SrCaW2O8 (I-4, #82) / AM05 (remark: doubtful: it includes the strain energy of another functional's geometry) / alloy formation enthalpy from the I41/a parent compounds SrWO4 and CaWO4 8.106 meV/atom